DFT results

Calculations on trigonal HfBaS3 in No. 156 with PBE yield a lowest optical-branch frequency at the BZ center (negative for an imaginary mode) of 70.34 cm^-1.